Simulation summary

PBEsol gives alpha-CsReO4 (I41/amd) (remark: doubtful) a mean distance to the nearest neighbour of 1.952 Å.

r2SCAN gives LaAuZnSb2 (P3m1) (on the lattice of LaAuZnAs2) a mean distance to the nearest neighbour of 2.689 Å and a mean distance from the Sb site to its first shell of neighbours of 2.760 Å.